First-principles data

## Ni3CuGe4 (space group Pm)
r2SCAN+rVV10 results
modulus of rigidity: 40 GPa
E-modulus: 107 GPa

## orthorhombic Ba3HfO5 (space group Immm, No. 71)
r2SCAN results
formation energy from the elements: -3.22 eV/atom

## monoclinic WSb2F (space group C2/m, No. 12)
r2SCAN+rVV10 results
largest local moment: 0.10 μ_B
μ_0M: 0.01 T
absolute DOS spin polarization at E_F: 35 %
magnetic energy difference ΔE = E_other − E_FM (lowest-energy other order): 17 meV per magnetic atom

## tetragonal AgZn3O4 (space group P42/mnm, No. 136), double counting: following, bands: r2scan, kelvin: 600
r2SCAN+DMFT at 600 K results
relative spectral weight of the magnetic ions at the poorer edge of that gap: 0.00 %

## Ca2Ge2O6(O2) (space group R3)
r2SCAN results
V/N: 13.8 Å3/atom

## orthorhombic Ni3Ga2As (space group Pnma, No. 62)
r2SCAN results
incompressibility: 141 GPa

## NbCrCo2 (space group F-43m)
r2SCAN results
formation energy from the elements: 0.18 eV/atom

## monoclinic CuPCl (space group C2/m, No. 12)
r2SCAN+rVV10 results
formation energy from the elements: -0.42 eV/atom

## Cu3Pd(P2O7)2 (space group P-1)
HSE06 results
calculated bandgap: 3.46 eV

## C15b Laves phase MgCu4Sn(111) slab
r2SCAN results
E_surf: 1.41 J/m2

## orthorhombic ZrSe2S(301) slab (space group Pnma, No. 62)
r2SCAN+rVV10 results
E_surf: 0.32 J/m2

## tetragonal SrTeF6 (space group P4/nmm, No. 129)
r2SCAN results
formation energy from the elements: -2.93 eV/atom

## monoclinic SrScAlTiO6 (space group P21, No. 4)
HSE06 results
calculated smallest direct gap: 4.87 eV

## tetragonal La8Ir5Cu (space group I-4, No. 82)
r2SCAN results
incompressibility: 65 GPa

## KAl2TaO6 (space group C2/m), no spin
r2SCAN results
V/N: 13.2 Å3/atom

## monoclinic Zr2P3NO13 (space group Cc, No. 9)
r2SCAN results
V/N: 14.0 Å3/atom

## YCu5O4 (space group C2/c)
r2SCAN results
V/N: 13.1 Å3/atom

## orthorhombic RhPtInSb (space group Pmn21, No. 31)
r2SCAN+rVV10 results
magnetic moment: 0.00 Bohr magnetons per atom

## orthorhombic B3AsP2(411) slab (space group Imm2, No. 44)
r2SCAN+rVV10 results
E_surf: 2.15 J/m2

## tetragonal Sr8Ti8C9 (space group P4/nmm, No. 129)
r2SCAN results
remark: the magnetic order is undecided
largest local moment: 0.07 μ_B
μ_0M: 0.02 T
absolute DOS spin polarization at E_F: 11 %

## In2HfGeTe6 (space group P3)
r2SCAN+rVV10 results
magnetic moment: 0.00 Bohr magnetons per atom

## Ag12Au3Te6SBr (space group R3)
r2SCAN+rVV10 results
modulus of rigidity: 11.6 GPa
E-modulus: 32.2 GPa

## monoclinic YZrAsS5 (space group P21, No. 4)
r2SCAN+rVV10 results
V/N: 20.3 Å3/atom

## orthorhombic PbAl2O4 (space group Ama2, No. 40)
AFQMC on cohesion (against r2SCAN) results
ΔE_coh (AFQMC − DFT): 0.03 eV/atom